Calculated properties

Q: What does PBEsol on HSE06 geometries give for C replacing Al (CAl) in 2H-AlN (charge -2, spin 1/2, about Cs symmetry, nucleus: Al with 4 N at 1.86 to 1.90 Å, 2.95 Å from the atom with the most spin, mean of 2 alike) (remark: this charge is never the stable one; the isotropic part lacks core polarization)?
A: The isotropic ²⁷Al HFCC is 20.1 MHz and the b(²⁷Al) = (A∥ − A_iso)/2 is 2.16 MHz.

Task: estimate the DFT (r2SCAN) result for O bound to a monovacancy in Pd (Fm3̄m, no. 225) (O next to 3 Pd, including the vacancy's formation, O taken from O2 gas) (remark: not checked against measurements; run without spin, though r2SCAN would give the crystal moments).
Answer: solution energy E_sol excluding zero-point energy 0.96 eV and dissolution energy including zero-point vibrational energy 0.99 eV

Task: estimate the hybrid DFT (HSE06) result for a vacancy of C next to interstitial H in 4H-SiC (P63mc) (in its lowest form at each charge) (remark: it may have changed its form; not checked against measurements).
Answer: CTL (+3/+1) referenced to the valence band edge, -2% in-plane biaxial strain on (001) 0.525 eV and CTL (+3/+1) referenced to the valence band edge, +2% in-plane biaxial strain on (001) 0.799 eV

Task: estimate the DFT-PBEsol result for interstitial H in a stack of orthorhombic Hf0.5Zr0.5O2 between W(001) electrodes with 6.0 more O per nm² (in the electrode's outer plane at interface 1, 7.5×10¹³ per cm²) (remark: one site in one model).
Answer: Bader charge of the H atom -0.41 e

Task: estimate the RPBE on rescaled rev-vdW-DF2 geometries result for Ta(110) with one top-layer Ta atom replaced by Mo (remark: the same calculation in rev-vdW-DF2 missed its lab check on pure metals).
Answer: E_f(Mo_Ta) with respect to solid Mo and Ta -0.20 eV and energy of the impurity at this site relative to the same kind of site 4.6 Å deep (negative means more stable here) 0.17 eV

Q: What does transition-state theory on optB88-vdW//r2SCAN+rVV10 give for the reaction HfCl4 → HfCl4* (between the inhibitors) at a full inhibitor layer of 3-hexyne (bound by hexyne → C6H9* + ½ H2; 3.3 per nm²), less one molecule per cell, on clean (110) surface of molybdenum (1.54 nm² cell, gas at 10 Pa) (remark: not checked against measurements; from a constrained structure, not a true saddle; the top may be a constrained point on the way into the layer; with estimated vibrations)?
A: The log10 of the net turnover frequency in s⁻¹ at 150 °C, neglecting competing reactions is 1.4, the log10 of the net turnover frequency in s⁻¹ at 250 °C, neglecting competing reactions is 1.1 and the log10 of the net turnover frequency in s⁻¹ at 350 °C, neglecting competing reactions is -0.4.

Task: estimate the PBE0-D3(BJ) result for the gas-phase reaction PCl4 → PCl3 + Cl.
Answer: bond dissociation energy at 298 K (as an enthalpy) 111.0 kJ/mol and entropy change of the reaction at 298 K and 1 bar 116 J/(mol K)

Task: estimate the DFT (r2SCAN) result for an O atom (bonded to 2 In, 1 Ga and 1 Zn at 1.91 to 2.24 Å) in a-In–Ga–Zn–O with cation ratio In:Ga:Zn = 2:1:1 (defect-free, quenched sample 1) (remark: such values missed their lab check; a learned potential made the glass).
Answer: NQCC C_Q for ¹⁷O 1.68 MHz and quadrupolar asymmetry 0.86

Task: estimate the transition-state theory on rev-vdW-DF2//r2SCAN+rVV10 result for the reaction RuCp2 → C10H9Ru* + H* (by C-H scission, on the surface's metal atoms; RuCp2 = bis(cyclopentadienyl)ruthenium) at a full inhibitor layer of ethanol (bound by EtOH → C2H5O* + ½ H2; 6.7 per nm²) on clean (100)-oriented TiN surface (1.78 nm² cell, gas at 10 Pa) (remark: not checked against measurements; from a constrained structure, not a true saddle; the final products' energy is unknown; with estimated vibrations).
Answer: log10 of the net turnover frequency in s⁻¹ at 150 °C, neglecting competing reactions -33.9, log10 of the net turnover frequency in s⁻¹ at 250 °C, neglecting competing reactions -27.4 and log10 of the net turnover frequency in s⁻¹ at 350 °C, neglecting competing reactions -22.9

Q: What does optB88-vdW//r2SCAN+rVV10 give for the reaction SnCl4 → SnCl3* + Cl* on germanium (100) surface, 2×1 dimer reconstruction, with one hydrogen atom on each dimer atom (1.28 nm² cell) (remark: not checked against measurements)?
A: The ΔE, separated reactants → adsorbed products is -1.01 eV.

Q: What does PBEsol + non-self-consistent spin-orbit coupling on rescaled r2SCAN geometries give for MoP (molybdenum phosphide) (P6̄m2, no. 187) (remark: not checked against measurements)?
A: The bulk ballistic G/A along [12̄10] (T = 300 K) is 0.627 ×10¹⁵ S/m².

Q: What does HSE06-D3//r2SCAN+rVV10 give for C₂H₂ on bare TiO₂ anatase (101) (coverage 0.86 per nm², intact)?
A: The electronic adsorption energy ΔE_ads, exothermic negative is -0.62 eV.